- Pb$_{3}$Te$_{4}$ (No. 166): r2SCAN+rVV10 magnetization M 0.00 μ_B/atom
- AlTi$_{4}$ (No. 74): PBEsol magnetization M 0.00 μ_B/atom
- perovskite BiSrO$_{3}$: HSE06 magnetization M 0.00 μ_B/atom
- In$_{3}$AuO$_{6}$ (No. 2): HSE06 magnetization M 0.00 μ_B/atom
- HfY$_{4}$N$_{5}$ (No. 87): r2SCAN magnetization M 0.00 μ_B/atom
- OsSn$_{8}$Hf$_{7}$F$_{48}$ (No. 139): r2SCAN0 (remark: the magnetic order is undecided) magnetization M 0.03 μ_B/atom
- V$_{6}$O$_{13}$ (hexavanadium tridecaoxide) (No. 12): r2SCAN+U+rVV10 (remark: the magnetic order is undecided) magnetization M 0.21 μ_B/atom
- Ag$_{3}$Fe$_{13}$ (No. 123): r2SCAN magnetization M 2.26 μ_B/atom
- Al$_{5}$CuO$_{8}$ (No. 216): r2SCAN+rVV10 magnetization M 0.00 μ_B/atom
- Zn$_{11}$La$_{3}$ (No. 71): r2SCAN+rVV10 magnetization M 0.00 μ_B/atom
- SnCdSbAs (No. 9): HSE06+D3 magnetization M 0.00 μ_B/atom
- Ba2MgTeO6 (Fm-3m): HSE06 magnetization M 0.00 μ_B/atom
- VAc$_{3}$N$_{5}$ (No. 140): r2SCAN magnetization M 0.11 μ_B/atom
- TiZr$_{2}$N$_{2}$ (No. 12): r2SCAN magnetization M 0.00 μ_B/atom
- SrLi$_{2}$GeS$_{4}$ (No. 121): r2SCAN magnetization M 0.00 μ_B/atom
- tetragonal Ruddlesden-Popper Sr3Hf2O7 (I4/mmm): r2SCAN magnetization M 0.00 μ_B/atom
- cubic Laves phase Be$_{2}$Cu: r2SCAN magnetization M 0.00 μ_B/atom
- Mo$_{6}$SrTe$_{6}$ (No. 174): r2SCAN magnetization M 0.00 μ_B/atom
- Ga$_{3}$WN$_{20}$O$_{56}$ (No. 1): r2SCAN+rVV10 (remark: the magnetic order is undecided) magnetization M 0.01 μ_B/atom
- Ga$_{8}$Ag$_{3}$Y$_{3}$ (No. 71): r2SCAN magnetization M 0.00 μ_B/atom
- Lu$_{2}$BaTe$_{4}$ (No. 62): r2SCAN+rVV10 magnetization M 0.00 μ_B/atom
- Ag5SbS4 (Cmc21): r2SCAN+rVV10 magnetization M 0.00 μ_B/atom
- La4AuTe3 (Cmmm): r2SCAN+rVV10 (remark: the magnetic order is undecided) magnetization M 0.08 μ_B/atom
- AlPtSc (No. 62): r2SCANh magnetization M 0.00 μ_B/atom